DFT results

When Na5TlFeO4 in Cc, #9 is calculated with PBE+U, the highest spin magnetic moment among all atomic sites is 3.650 μB. When Pb2ZnWO6 in I4/m, #87 (at p = 12 GPa) is calculated with MGGAC, the computed bandgap energy is 2.46 eV. We ran hybrid DFT (HSE06) on GeSi7C2 in Imm2, #44 (+0.75% [010]/[001] shear strain) and found that its computed bandgap energy is 0.00 eV. When La2Zr2O7 in P2_1, #4 is calculated with hybrid DFT (HSE06), the me* is 1.94 m_e.